1. CaNiCuSi2 in I-4m2: DFT (PBEsol) calculated energy gap 0.00 eV
2. Cs2Na3LiAsP in No. 6: PBEsol+D3 V/N 29.2 A^3/atom